crystal, space group, method, orientationally averaged effective hole mass (harmonic average) [mₑ]
SnSi5, "Imm2, no. 44", DFT-r2SCAN, 0.196